* monoclinic ZrO2 (No. 14), Al_{Zr}–Al_{Zr} pair, charge -1, spin 1/2, about C1 symmetry, nucleus: Zr with 7 O at 2.09 to 2.25 Å, 4.0 Å from the atom with the most spin: PBEsol on HSE06 geometries (remark: this charge is never the stable one; the isotropic part lacks core polarization) axial ⁹¹Zr hyperfine coupling b (A∥ = a + 2b) -0.91 MHz